First-principles data

HfMo₂ (111)/BeO (0001)A junction / r²SCAN+rVV10 / shortest interatomic distance across the interface 2.28 Å / interface dipole (ID) 0.94 eV
ZnSe (110)/Gd₃BiO₃ (100) junction / r²SCAN+rVV10 / work of interfacial separation 1.11 J m⁻² / shortest interatomic distance across the interface 2.00 Å / interface dipole (ID) 1.21 eV
Pd (110)/AgInTe₂ (110) junction / r²SCAN+rVV10 (remark: this method failed a lab check: work of separation) / work of interfacial separation 2.46 J m⁻²
P6/mmm ThIr5(10-10) on P41212 MgAs4(101) / r²SCAN+rVV10 / shortest interatomic distance across the interface 2.36 Å / interface dipole (ID) 1.00 eV
MgSTe (Te content 6.25%)/Zn₀.₈₁₂₅Mg₀.₁₈₇₅S₀.₆₈₇₅Te₀.₃₁₂₅ (substrate: GaAs(001)) / HSE06+SOC / conduction band discontinuity ΔEc (positive if higher in the second layer) -0.427 eV / valence band discontinuity ΔEv (positive if higher in the first layer) -1.070 eV / computed band gap of the first layer 3.631 eV / computed band gap of the second layer 2.134 eV
K₂PtS₂ (011)/WS₂ (0001) junction / r²SCAN+rVV10 / work of interfacial separation 0.38 J m⁻² / shortest interatomic distance across the interface 3.22 Å / interface dipole (ID) -1.19 eV
Mo (110)/InGaZnO₄ (112̄0) interface / r²SCAN+rVV10 with HSE06 band edges (remark: this method failed a lab check: a barrier's change between two metals on one substrate) / φBn -0.12 eV / φBp 3.11 eV
Cu(001) on SiO2(001) (α-cristobalite structure) / r²SCAN+rVV10 / equilibrium interfacial distance d0 0.92 Å
CdZnTe₂ (001) [zincblende (100)]/AlSb (100) heterostructure, fit 2 / r²SCAN+rVV10 with dielectric-dependent hybrid r²SCAN band edges (remark: not checked against measurements) / valence band discontinuity ΔEv (positive if higher in the film) -0.17 eV / conduction band discontinuity ΔEc (positive if higher in the film) -0.04 eV
GaN with an a-Ti₀.₉Si₀.₁O₂ overlayer / dielectric-dependent PBE0 (remark: a learned potential made the glass) / computed gate dielectric bandgap 5.000 eV
HgCdTe₂ (001) [zincblende (100)]/Te (101̄0) heterostructure / r²SCAN+rVV10 with HSE06 band edges / valence band discontinuity ΔEv (positive if higher in the film) -0.13 eV / conduction band discontinuity ΔEc (positive if higher in the film) -0.11 eV
AlInAs₂ (112) [zincblende (110)]/CuAlTe₂ (110) heterostructure, fit 2 / r²SCAN+rVV10 with HSE06 band edges (remark: not checked against measurements) / valence band discontinuity ΔEv (positive if higher in the film) -0.16 eV / conduction band discontinuity ΔEc (positive if higher in the film) -0.88 eV